- SiO2(101) (α-cristobalite, 4.9 single silanols/nm²), reaction O-W(NtBu)2(NMe2)* + N2H4 → O-W(NtBu)2(NHNH2)* + HNMe2 (co-reactant's ligand exchange; following O-H* + W(NtBu)2(NMe2)2 → O-W(NtBu)2(NMe2)* + HNMe2; the grafted W is bonded to one O of the surface), calculated in a cell of 1.63 square nanometers: transition-state theory on r²SCAN+rVV10 (remark: this method missed its lab check on barriers; a higher saddle may lie on the way; a lower path may exist) log10(k/s⁻¹) from the adsorbed state at 300 °C 4.3, log10(k/s⁻¹) from the adsorbed state at 400 °C 5.7